Computed values

AlN [F-43m], Na substituting for Al, 1 in 27 by r2SCAN => ΔE_sub 7.34 eV